Simulation summary

r2SCAN+rVV10 predicts that the reaction MoF6 → MoF5* + F* on bare Cu(111) (0.88 nm² cell) has a dTS(Mo–F) of the bond cleaved in the reaction of 2.70 Å, a TS imaginary frequency (lower bound) of 82 cm-1 and a ZPE contribution to the energy of the transition state measured from the separated reactants of -0.05 eV.
ωB97X-D3(BJ) predicts that the gas-phase ligand exchange Ir(acac)(CO)2 + AlH3 → IrH(CO)2 + AlH2(acac) (acac: acetylacetonate) has a S(TS) − ΣS(isolated starting reactants) at 298 K and 1 bar for step 2 of 2 on the singlet path of -151.3 J/(mol K) and a zero-point correction to the barrier measured from the separated reactants for step 2 of 2 on the singlet pathway of 10.3 kJ/mol.
B2GP-PLYP-D3(BJ)//ωB97X-D3(BJ) gives gaseous OsH4⁺ (doublet, cation of: osmium tetrahydride) a ΔE_elec (quartet − doublet) of 0.26 eV.
transition-state theory on r2SCAN+rVV10 predicts that the reaction [C4H9S]* + MoCl5 → Cl* + [C4H9S]MoCl4 at a full inhibitor layer of butanethiol (bound by BuSH + OH* → C4H9S* + H2O; 3.1 per nm²) on amorphous Ta2O5 with 4.7 OH/nm² (cell footprint 1.27 nm², gas pressure set to 10 Pa) (remark: not checked against measurements; a higher saddle may lie on the way; from a constrained structure, not a true saddle; one patch of a glass that a learned potential made; the products lie above the transition state; the slab has a lower form; with estimated vibrations) has an Arrhenius activation energy for reaction from the adsorbed state (400 °C) of 0.26 eV, a log10 of the frequency factor for reaction of the adsorbed molecule in s⁻¹ at 400 °C of 13.2 and a base-10 logarithm of the unimolecular rate constant from the adsorbed state in s⁻¹ at 400 °C of 11.3.
r2SCAN molecular dynamics gives the recoil ejection of SiCl from the surface of (111) face of silicon with Cl at a coverage of 7.8 nm⁻² substituting for H in an original termination of one H per outermost atom (SiCl with 3 Si-Si bonds to the surface given 8.435 eV of translational energy straight out along the normal, its Si starting 2.06 Å under the highest atom, single run in a 1.15 nm² cell at 0 K) a PE gain (t = 10.16 fs) of 0.83 eV, a PE gain (t = 21.43 fs) of 2.54 eV, a PE gain (t = 36.61 fs) of 4.56 eV, a PE gain (t = 53.55 fs) of 5.82 eV, a PE gain (t = 78.44 fs) of 6.31 eV and a PE gain (t = 106.33 fs) of 7.10 eV.
B2GP-PLYP-D3(BJ)//ωB97X-D3(BJ) gives the gas-phase dissociative ionization e⁻ + ZrCp(OH)2 → Zr(OH)2⁺ + Cp + 2 e⁻ (remark: not checked against measurements) a 0 K thermochemical threshold energy of 10.87 eV.
r2SCAN+rVV10 predicts that a freestanding (010)-oriented antipolar Pbca HfO2 thin film with a thickness of 6 cation layers (hkl relative to a 10.0 Å × 5.2 Å × 5.0 Å cell, unpassivated) (remark: not checked against measurements) has a surface stress f along the 5.04 Å cell axis (f > 0 for tension) of -2.30 N/m, a tension-positive surface stress at right angles to the cell's 5.04 Å side of -4.56 N/m and a magnitude of the surface shear stress along the 5.04 Å cell edge of 0.00 N/m.
r2SCAN-D4//ωB97X-D3(BJ) predicts that the SnBr3 + I⁺ + 2e⁻ channel in the electron ionization of gas-phase SnBr3I (remark: not checked against measurements) has a 0 K thermochemical threshold energy of 12.63 eV.
DFT-r2SCAN predicts that Cu on Si's site in NiSi in Pnma (remark: not checked against measurements) has a relative formation energy of Cu (most stable site = 0) under extreme Ni-rich conditions, at which a native defect forms at no energy cost of 0.00 eV, a relative formation energy of Cu (most stable site = 0) under extreme Si-rich conditions, at which a native defect forms at no energy cost of 2.57 eV and a ΔEf relative to the most stable Cu site (midpoint chemical potentials) of 0.46 eV.
DFT-HSE06 gives chlorine interstitial (Cl_i) in low-density amorphous InGaZnO4, density 4.75 g/cc (at a site where it is a chloride anion at net charge -1, Cl bound to neighboring In at 2.60 Å and Ga at 2.67 Å, electron chemical potential at the CBM, μ_Cl = ½μ(Cl2)) (remark: a learned potential made the glass; not checked against measurements; one site in one model; includes a lasting rearrangement of the glass) a formation energy at charge -1 of -1.42 eV.
r2SCAN+rVV10 gives a free-standing (111) film of 5 cation layers cut from polar orthorhombic (Pca21) Hf0.5Zr0.5O2 (polar axis c, Hf and Zr in alternate planes, with 5 H2O taken up on each face per 45 Å² cell) (remark: not checked against measurements; some molecules are loosely bound and turn easily; sensitive to the arrangement of H; the k-mesh can miss a band edge) an electron affinity (EA) based on the bulk conduction band edge, on the face with positive polarisation charge of 0.05 eV and a χ (bulk CBM, P⁻ surface) of 2.66 eV.
CCSD(T)//PBE0-D3(BJ) predicts that the gas-phase reaction Pt(MeCp)(CH3)3 → Pt(CH3)2 + cyclo[C(CH3)CH(CH3)CHCHCH] (remark: not checked against measurements) has an enthalpy change for the reaction at 298 K of 148.3 kJ/mol.